With PBEsol, we obtain for W in Im-3m (+2% biaxial strain in the (001) plane, other dimensions held) a mean distance to the nearest neighbour of 2.770 Å, a shortest distance from W to its first shell of neighbours of 2.770 Å and a longest distance from W to its first shell of neighbours of 2.770 Å.
Calculations on CsTlTiH6 in P3m1 with HSE06 yield a calculated smallest direct gap of 2.495 eV.
With PET-MAD-S 1.6 (machine-learned potential), we obtain for InAl<sub>5</sub>As<sub>6</sub> in Pmm2 a volume of 24 Å³ per atom.
With PBE, we obtain for LaSi<sub>2</sub>TaO<sub>8</sub> in I-4m2 a density of 5.776 g/cm³, a mean distance to the nearest neighbour of 1.755 Å, a lattice constant a of 6.932 Å, a lattice constant c of 6.031 Å and a mean distance from the La site to its 8 nearest neighbours of 2.405 Å.